Calculated properties

Pb8SeTe7 (space group C2/m) (+1.6% uniaxial strain along [010], other dimensions held) was studied in PET-MAD-S 1.6 (machine-learned potential), where its strain energy E$_s$ equals 1.774 meV/atom and its longitudinal stress in uniaxial tension (+) or compression (−) equals 1.010 GPa. NiRuAl$_5$ (space group R3m) was studied in PET-OMat-S (machine-learned potential), where its lowest zone-center optical phonon frequency (negative if imaginary) equals 55.17 cm^-1. kalsilite KAlSiO$_4$ (space group P31c) ((0001) plane strained biaxially by -1%) was studied in AM05, where its calculated band gap equals 4.72 eV. In2Ga2SSe3 (space group P3m1) (+2% biaxial strain in the (0001) plane, other dimensions held) was studied in PBE+D4, where its strain energy E$_s$ equals 6.313 meV/atom and its average in-plane stress (tensile positive) equals 1.840 GPa. AsI3 (space group R-3) (at 4 GPa) was studied in r2SCAN+D3(BJ), where its electron effective mass m* equals 0.37 m₀. Ti$_2$TaCo$_3$ (space group Cm) (uniaxial strain ∥ [001]: -2.4%) was studied in EAM (force field), where its volume equals 14.1 Å³ per atom. Within PET-OMAD-S (machine-learned potential), ordered Ti$_{0.5}$Hf$_{0.5}$ (space group P4/mmm) is found to have a formation energy from the elements of 0.08 eV per atom. Within PBE, Mg$_2$ZnPAs (space group P3m1) is found to have a formation energy from the elements of -0.50 eV per atom. Within PBE, a two-dimensional structure of MoS$_2$ (uniaxially strained by +1% along a shortest lattice vector, transverse dimensions unchanged) (remark: without LO-TO splitting) is found to have an ω$_{max}$(Γ) of 456 cm^-1. Within PET-OMat-S (machine-learned potential), Ru$_2$Ir$_2$Co (space group R3m) is found to have a bulk modulus K of 277 GPa. Within PBE, YVCoAu (space group Amm2) is found to have a volume of 19.2 Å³ per atom. Within PBE, ordered Si$_{0.5}$Ge$_{0.5}$ (space group P$\bar{6}$m2) ((0001) plane strained biaxially by -0.8%) is found to have a strain energy E$_s$ of 1.716 meV/atom and an average in-plane stress (tensile positive) of -1.583 GPa. InGaAlSb$_3$ (space group Imm2) (uniaxial strain ∥ [001]: -1%) was studied in PET-MAD-S 1.6 (machine-learned potential), where its strain energy E$_s$ equals 0.427 meV/atom and its longitudinal stress in uniaxial tension (+) or compression (−) equals -0.434 GPa. LiSi$_2$N$_3$ (space group Cmc2$_1$) (+3.38% [100]/[001] shear strain) was studied in LDA, where its strain energy E$_s$ equals 3.596 meV/atom and its shear stress τ equals 3.572 GPa. Within r2SCAN+rVV10, NbSnS2Se2 (space group Cm) (+5.4% shear strain between [010] and [100]) is found to have a calculated band gap of 0.00 eV. Within PBE+D4, CdI2-type MgBr2 (space group P-3m1) is found to have a G$_H$ of 11.02 GPa, a modulus of elasticity (Hill average) of 27.80 GPa, an elastic stiffness c11 of 60.36 GPa, an elastic stiffness c12 of 16.55 GPa and an elastic stiffness c13 of 6.33 GPa.